First-principles data

ωB97X-D3(BJ) gives the protonolysis reaction Al(CH₃)₃(g) + PH₃(g) → Al(CH₃)₂(PH₂)(g) + CH₄(g) a Al-P distance (new bond in the first product) of 2.32 Å, a Al-P Mayer bond order (new bond in the first product) of 1.06, a Hirshfeld charge on the Al in the first product of 0.52 e, a H-C distance (new bond in the second product) of 1.10 Å and a H-C Mayer bond order (new bond in the second product) of 1.00.